Computed values

NaFe2Mo2O8(OH)·H2O in Cm, No. 8 | r²SCAN+U | formation energy from the elements -1.7 eV per atom
B8O in C2/m | DFT-r2SCAN | boron 2p occupation number per atom 2.1 | boron 2p band centre (filled states only, valence band top at zero) -4.47 eV | oxygen 2p occupation number per atom 4.5 | oxygen 2p band centre (filled states only, valence band top at zero) -7.24 eV
SrAg3Co4O12 in Im-3, No. 204 | r²SCAN+U | position of the reflectivity dip 500 nm | R at the reflectance dip 33 %
CaCuSF in P4/nmm, No. 129 | DFT-r2SCAN | Vzz at the Ca nucleus 0.58 ×10²¹ V/m² | ηQ(Ca) 0.00 | magnitude of CQ(Ca) 0.569 MHz | max. NQR freq. (Ca) 0.122 MHz | Vzz at the Cu nucleus -0.21 ×10²¹ V/m² | ηQ(Cu) 0.00
VO2 (vanadium(IV) oxide) in Cc, No. 9 | r²SCAN+U | depth of the opposite-spin VBM below the overall VBM 1.68 eV | absolute difference between majority- and minority-spin CBM energies 0.87 eV
LiLuPdSi in F-43m, No. 216 | DFT-r2SCAN | me* 0.44 m_e
ScNbFe2 in P4/mmm | DFT-r2SCAN | product of resistivity and electron mean free path along the least favourable axis 32.9 ×10⁻¹⁶ Ω m²
K3Tl2PaSe6 in C2/m, No. 12 | r²SCAN+rVV10 | volume-specific absorption cross-section σ_abs/V of a small sphere in H₂O (400–700 nm) 13 μm²/μm³ | volume-specific absorption cross-section σ_abs/V of a small sphere in H₂O (700–1350 nm) 6.2 μm²/μm³
CaLaPt in P4/mmm, No. 123 | DFT-r2SCAN | g(EF) 0.69 per eV per atom
UW4C4 in P4/m | DFT-r2SCAN | occupied C 2p band centre relative to EF -5.07 eV
MgIr2In4 in R-3m, No. 166 | DFT-r2SCAN | g(EF) 0.42 per eV per atom
Zn2MnTa2O8 in C2/c, No. 15 | r²SCAN+U | stiffness matrix element C11 197 GPa | stiffness matrix element C12 113 GPa | stiffness matrix element C13 80.7 GPa | stiffness matrix element C22 258 GPa | stiffness matrix element C23 123 GPa | stiffness matrix element C33 246 GPa
Li6AsS5At in P1, No. 1 | r²SCAN shifted to the HSE06 gap | theoretical excess of the optical onset over the energy gap 1.08 eV | direct optical absorption onset E_onset at 10 μm⁻¹ 4.03 eV | optical absorption coefficient for vertical transitions at a wavelength of 589 nm 0.00 per μm | photovoltaic efficiency limit of a 0.5 μm film from direct optical transitions 6.1 %
NaGeS2 in P2/m | DFT-r2SCAN | electron effective mass along the b axis 0.16 m_e | electron effective mass at 7° from the normal to the bc plane 0.57 m_e | electron mass 7° off the c-axis 0.87 m_e
KMnSn3O8 in Cm, No. 8 | r²SCAN+U | depth of the opposite-spin VBM below the overall VBM 2.20 eV | absolute difference between majority- and minority-spin CBM energies 0.37 eV
LuThPd2 in Amm2, No. 38 | DFT-r2SCAN | intraband plasma frequency 4.11 eV | √⟨v_F²⟩ 4.34 ×10⁵ m/s | resistivity–mean free path product (ρλ) 13.9 ×10⁻¹⁶ Ω m² | lowest plasma frequency ωp 3.52 eV | largest principal plasma frequency 4.60 eV | best-axis ρλ 11.1 ×10⁻¹⁶ Ω m²
C7H3N2NaO6 in P3121 | DFT-r2SCAN | Eg (r2SCAN, no SOC) 2.26 eV
Fe2Pd2Pt in Immm, No. 71 | DFT-r2SCAN | ε1 at 633 nm 1.7 | ε″(633 nm) 27
SrNi(CO3)2 in R-3, No. 148 | r²SCAN+U | rigidity modulus 37.0 GPa | Young's modulus 98.7 GPa | Poisson ratio 0.33 | mass per unit volume 3.89 g/cm^3 | bulk modulus B 93.1 GPa | elastic anisotropy (universal index) 2.6
RhIrSe6 in P-1 | DFT-r2SCAN | ⟨V_Bader⟩(Rh) 15.7 Å3 | ⟨V_Bader⟩(Ir) 18.0 Å3 | ⟨V_Bader⟩(Se) 21.9 Å3
AgAl3(BO3)4 in R32, No. 155 | DFT-r2SCAN | atomic volume 9 Å^3/atom
Ti3Mn3SiAs2 in P-62m, No. 189 | DFT-r2SCAN | Ti atomic magnetic moment μ(Ti) -0.55 μB | Mn atomic magnetic moment μ(Mn) 3.17 μB | Si atomic magnetic moment μ(Si) -0.05 μB
Ba2Au4Ge3Sb in P-4m2, No. 115 | DFT-r2SCAN | average partial charge on barium by Bader partitioning 1.33 e | average partial charge on gold by Bader partitioning -0.76 e | average partial charge on germanium by Bader partitioning 0.09 e | average partial charge on antimony by Bader partitioning 0.10 e
SrFeAlO4 in I-4, No. 82 | r²SCAN+U | average partial charge on strontium by Bader partitioning 1.65 e | average partial charge on iron by Bader partitioning 1.76 e | average partial charge on aluminum by Bader partitioning 2.56 e | average partial charge on oxygen by Bader partitioning -1.49 e